DFT results

| Crystal | Symmetry | Case | Method | Result |
|---|---|---|---|---|
| Nb | Im-3m | +3.6% shear strain between [110] and [001] | GGA-PBEsol | density of states within about 0.2 eV of the Fermi energy 1.522 states/eV per atom; mean Fermi speed 5.591 10⁵ m/s |
| CePdAs2 | P4/nmm | - | GGA-PBEsol | density of states within about 0.2 eV of the Fermi energy 0.927 states/eV per atom; G_Hill 52.12 GPa; aggregate Young's modulus Y (VRH) 134.6 GPa; second-order elastic constant C11 176.9 GPa; second-order elastic constant C12 86.24 GPa; second-order elastic constant C13 72.51 GPa |
| In2GaSe2S | P3m1 | - | rev-vdW-DF2 | second-order elastic constant C13 12.43 GPa; second-order elastic constant C33 34.06 GPa; second-order elastic constant C44 10.01 GPa; Poisson's ratio (Hill) 0.260 |
| ZnGeIn2O5 | P3m1 | - | rev-vdW-DF2 | CBM effective mass 0.21 m₀ |